DFT results

* Cu interstitial near the amorphous SiO2/amorphous InGaZnO4 interface, 0.2 Å from interface 2 in a-InGaZnO4, bonded to 4 O for q = +3 and to 2 O for q = +1: r²SCAN (remark: one site in one model; shallow levels aren't counted) stable charge state at the a-InGaZnO4 VBM 2 e, stable charge state with the Fermi level at the conduction band minimum of a-InGaZnO4 1 e
* V_O+NH near the interface of amorphous Al2O3 on amorphous InGaZnO4, distance from interface 1 into the amorphous InGaZnO4: 1.5 Å: TASK (remark: one site in one model; shallow levels aren't counted; the passivant doesn't stay bonded at the defect; includes a wider rearrangement of the stack; a more oxidized form may be more stable) stable charge state at the a-InGaZnO4 VBM 6 e